Simulation summary

## Al3Zr (I4/mmm), freestanding 1.22 nm (101) film, D023 structure, 25 atomic layers, both faces Al-terminated and cut 0.49 Å above the next Al layer, 300 K, current along [010]
RPBE on rescaled r2SCAN geometries results
remark: not checked against measurements
ballistic electrical conductance per unit transverse length: 6.22 G₀/nm
conductance per unit cross-section in the ballistic limit: 0.392 ×10¹⁵ S/m²
conductance per unit cross section relative to bulk in the ballistic limit: 0.916
ratio of electrical conductivity to that of the bulk for a common constant relaxation time: 0.382

## reaction Mo(PhEt)2* → Mo(cyclo[C(CHCH3)CHCHCHCHCH])(PhEt)* + H* on Mo(321) precovered with 7.8 H per nm², 1.67 nm² cell, PhEt: ethylbenzene
r2SCAN+rVV10//rev-vdW-DF2 results
remark: the same calculation in rev-vdW-DF2 missed its lab check on clean surfaces' barriers; any barrier to entering the layer is left out
transition-state energy referenced to the vapour-phase reactant: -4.94 eV

## Si(100)-(2×1), with one OH and one H on each dimer, and every OH on the same side of the row, surface Si atom (bonded to 3 Si, and to Si of the adsorbate; 1.6 Å below the adsorbate-free surface's top heavy atom) beside reacted SiF2 (turned into F2HOSi (with OH from the slab, on Si)), coverage 0.85 per nm²
PBEsol ΔSCF on r2SCAN+rVV10 geometries results
remark: its lab check passed, but had no case like this; the surface is metastable, as it has a lower form; other products may be lower
Si 2p3/2 core ionization energy (relative to the vacuum level of the surface with no adsorbate, calibrated using one experimental peak): 103.83 eV
XPS chemical shift of Si 2p3/2 from the substrate component: 0.12 eV

## the reaction CH3N(CH3)CH2CHN(CH3)CH3* → CH3N(CH3)CH2CH* + N(CH3)2* on Al-terminated NiAl(100)
harmonic transition-state theory on RPBE//rev-vdW-DF2 results
log10 k_fwd (s⁻¹) at 200 °C: 6.9
log10 k_fwd (s⁻¹) at 300 °C: 8.1
log10 k_fwd (s⁻¹) at 400 °C: 9.0
log10 of the backward rate constant in site⁻¹ s⁻¹ at 300 °C and unit coverages: -7.3

## the transition state of the gas-phase protolysis Nb(OH)2Cl3 + H2O → Nb(OH)3Cl2 + HCl, singlet path
ωB97X-D3(BJ) results
d(H–Cl) of the forming bond: 1.40 Å
H–Cl Mayer bond order (forming bond): 0.70

## SiO2/GaN(1-100) interface, Si atom (bonded to 4 O at 1.57 to 1.82 Å; 2.7 Å from the defect's centre; 5.3 Å into the amorphous SiO2 from the interface) at an O vacancy (charge +2; 4.3 Å into the amorphous SiO2 from the interface) in a stack
PBEsol ΔSCF on HSE06 geometries results
remark: atoms' shifts narrowly missed their lab check; one small model of the interface; the frozen core made Si's shifts 12% too large in test molecules
screening contribution to the Si 2p binding-energy shift with respect to the average inside the a-SiO2 without the defect: -0.10 eV

## Ir (Fm-3m), (13 11 -1) face, unreconstructed, vicinal to (110)
LDA on rescaled PBEsol geometries results
remark: not checked against measurements
workfunction: 5.28 eV

## elementary step CH3CH2I* → CH3CHI* + H* on CH2CHCH2-covered Rh(111) with 3.0 preadsorbed CH2CHCH2 per nm², 1.01 nm² cell
r2SCAN+rVV10//rev-vdW-DF2 results
remark: the same calculation in rev-vdW-DF2 missed its lab check on clean surfaces' barriers; the layer rearranges into a higher form than its reference, and a lower one may exist; an adsorbed state may be short-lived; the barrier may be too high, as the path starts above the reactants' lowest state; the slab's lower magnetic state isn't used
Ea,rev (from separately adsorbed products): 0.84 eV

## MgO (Fm-3m), Pt on Mg's site, net spin 1 μB at charge +1 and 2 μB at charge 0
r2SCAN + one-dimensional multiphonon theory with HSE06 coupling results
remark: the carrier changes its orbital on the way; other routes probably dominate; such values missed their lab check badly, and real capture can be far faster
direct MPE electron capture cross section at 300 K (initial charge +1): 3.4e-20 cm²

## Mo2C (Pbcn), Bi migration by the vacancy mechanism, on Mo's site, paired with a vacancy of Mo, axes a < c < b
r2SCAN results
Bader charge on Bi at the saddle point: 0.50 e
magnetic moment of Bi at the transition state: 0 μ_B
relaxation volume ΔV_rel at the transition state: 6.7 Å^3
nearest bismuth-carbon distance at the transition state: 2.36 Å
nearest bismuth-molybdenum distance at the transition state: 2.95 Å

## Ru2Al3 (I4/mmm), Os2Al3-type structure, in shear on (110) along [1-10], other stresses relaxed
r2SCAN results
volumetric strain at a shear strain of 1.4%: 0.0 %
volumetric strain at a shear strain of 3.5%: 0.0 %
volumetric strain at a shear strain of 7%: 0.2 %
volumetric strain at a shear strain of 10.5%: 0.4 %
volumetric strain at a shear strain of 14%: 0.6 %
volumetric strain at a shear strain of 17.5%: 1.0 %

## polar orthorhombic (Pca21) ZrO2 with Mg on 6.25% of the cation sites and compensating vacancies on 3.12% of the O sites, clamped to the polar phase's (111) plane at 0% biaxial strain, in its own lowest orientation, one quasi-random Zr30Mg2O62 cell
r2SCAN+rVV10 results
remark: not checked against measurements
energy above the polar Pca2_1 film: -1.3 meV per formula unit

## HfSiO4 (I4_1/amd), Ni atom occupying a Hf lattice site (Ni_Hf), charge 0, spin 1, about C1 symmetry, nucleus: Hf with 8 O at 2.08 to 2.29 Å, 3.28 Å from the atom with the most spin
r2SCAN on HSE06 geometries results
site spin magnetisation (Voronoi-cell integration): 0.000 electrons

## hydroxylated m-ZrO2(-111) slab with 4.5 bridge-bonded OH per nm² of surface, Cl atom (bonded to Cl, and to O and Zr of the surface) of intact adsorbed Cl2, coverage 0.75 per nm²
r2SCAN on r2SCAN+rVV10 geometries results
remark: at best metastable, as a reacted form is lower; a bond of the surface opens; less sure, as electrons probably drifted into a level that the hole pulls down
atoms-in-molecules (AIM) charge on Cl with the core vacancy present and its charge counted: 0.34 e
number of electrons gained by the adsorbate on core-hole formation from Bader analysis, which overestimates the charge transfer: 0.51

## alpha-Al2O3 (R-3c), defect pair of a Ge atom occupying an Al lattice site and a C atom occupying an O lattice site (Ge_Al–C_O), in its lowest form at each charge
DD-r2SCAN results
remark: the supercell may bias an open shell's anisotropy; not checked against measurements
lowest principal value of the force dipole tensor at defect charge q = 0 (positive when it dilates the crystal): 7.3 eV
middle principal value of the elastic dipole tensor Pij at q = 0 (positive = expands the crystal): 12.9 eV
largest eigenvalue of the defect force-dipole tensor at charge 0 (positive when the defect expands the lattice): 14.8 eV

## 4H-SiC, defect pair of a Sc atom occupying a Si lattice site and a P atom occupying a C lattice site (Sc_Si–P_C), on the quasi-cubic site of C and the quasi-cubic site of Si, net spin 1 μB at charge +1 and 0 μB at charge 0
HSE06 + one-dimensional multiphonon theory results
remark: near or past the s-wave limit, so it only shows fast capture; such values missed their lab check badly, and real capture can be far faster
direct non-radiative multiphonon capture cross-section for holes at 300 K, defect initially in charge state 0: 3.8e-14 cm²
direct non-radiative multiphonon capture cross-section for holes at 150 K, defect initially in charge state 0: 5.5e-14 cm²
direct non-radiative multiphonon capture cross-section for holes at 450 K, defect initially in charge state 0: 2.9e-14 cm²
hole trapping coefficient at 300 K via direct multiphonon emission, trap charge state 0 prior to capture: 3.4e-07 cm³/s
apparent activation energy Eσ for hole capture at charge 0, from the cross-section near 300 K: -0.02 eV

## ordered In0.25Al0.75P (P-43m), vanadium atom occupying an In lattice site, an ordered alloy
r2SCAN results
number of unpaired electrons (q = +1): 1
number of unpaired electrons (q = 0): 2
number of unpaired electrons (q = -1): 3
V site-projected magnetic moment inside the PAW augmentation sphere, defect charge +1: 1.16 μ_B
V site-projected magnetic moment inside the PAW augmentation sphere, defect charge 0: 1.88 μ_B
V site-projected magnetic moment inside the PAW augmentation sphere, defect charge -1: 2.33 μ_B

## HfO2 (Pca2_1), defect pair of an Y atom occupying a Hf lattice site and a Ti atom occupying a Hf lattice site (Y_Hf–Ti_Hf), charge 0, spin 1/2, about C1 symmetry, nucleus: O with 2 Hf at 2.13 to 2.25 Å, 1 Ti at 2.15 Å and 1 O at 2.25 Å, with the most spin
PBEsol on HSE06 geometries results
remark: a lower, rearranged state exists; the electron may be partly the host's own
¹⁷O A_iso: -36.2 MHz
anisotropic ¹⁷O hyperfine coupling constant b (A∥ = a + 2b): -74.1 MHz
¹⁷O quadrupole coupling constant: -6.59 MHz
site spin magnetisation (Voronoi-cell integration): 0.484 electrons

## amorphous InGaO_x (In/Ga = 2/1), O atom (bonded to 3 In and 1 Ga; 3.64 Å from the defect) at interstitial H (charge -1; as H on metal; nearest metals Ga at 1.7 Å, In at 2.2 Å, In at 2.8 Å, Ga at 2.9 Å and Ga at 3.1 Å)
r2SCAN results
remark: not checked against measurements; a learned potential made the glass; the structure isn't a minimum in HSE06; usually not the lowest form at this charge; without the cell's charged background, about 0.2 eV higher per unit of positive charge; with the core hole its sign may differ
initial-state ΔBE(O 1s) vs. the O mean in the defect-free film: 0.14 eV
initial-state ΔBE(O 1s) vs. the same atom without the defect: 0.07 eV

## amorphous indium gallium zinc oxide with an atomic ratio of In:Ga:Zn = 2:1:3, In atom (bonded to 4 O; 3.51 Å from the defect) at interstitial H (charge -1; as a hydroxyl; nearest metals Zn at 2.4 Å, Ga at 2.5 Å, Ga at 2.5 Å, Ga at 2.6 Å and Zn at 3.3 Å)
r2SCAN results
remark: such values missed their lab check, which had only other elements; a learned potential made the glass; metals trap two of the electrons, and in HSE06 such forms are almost never as stable as charge +1; includes a lasting rearrangement of the glass; the sign means little, as η is near 1
¹¹⁵In NQCC (C_Q): 309 MHz
EFG asymmetry parameter η: 0.97

## substitutional Mo at the W site in a freestanding 2H-WSe2 monolayer under a tensile biaxial strain of 4%
rev-vdW-DF2 results
q at EF = E_VBM + Eg/2: 0.00 e

## Ti_Si substitutional defect at the Σ3 (112)/[1-10] symmetric tilt GB in fluorite CoSi2, 0.96 solute atoms per nm²
PBEsol results
remark: not checked against measurements
segregation energy from the same sort of site in bulk CoSi2 (negative if bound) at the most stable site: -0.63 eV

## perovskite BaZrO3 with 2 Gd substituting for Ba and 1 Ba vacancy per 8 formula units, lowest arrangement found, stress-free, space group Pmm2, pseudocubic axes a ≤ b ≤ c
r2SCAN+rVV10 results
remark: not checked against measurements
cell parameter a: 4.124 Å
unit-cell edge length b: 4.131 Å
cell length c: 4.146 Å
cell volume divided by the number of formula units: 70.62 Å^3
average inter-octahedral bond angle at the shared anions: 160.5 degrees

## tetragonal SrTiO3 (I4/mcm), Tc atom occupying a Ti lattice site (Tc_Ti), charge 0, spin 3/2, about C1 symmetry, nucleus: O with 1 Ti at 1.96 Å, 1 Tc at 1.97 Å and 3 Sr at 2.73 to 2.78 Å, 1.97 Å from the atom with the most spin, mean of 2 alike
HSE06 results
remark: some of the distortion may be the host's own
¹⁷O principal hyperfine coupling constant (smallest in magnitude): -2.86 MHz
¹⁷O principal hyperfine coupling constant (middle by magnitude): -3.24 MHz
¹⁷O HFC principal value Aii (greatest in magnitude): 5.21 MHz
core contribution to the ¹⁷O Fermi contact term: 3.47 MHz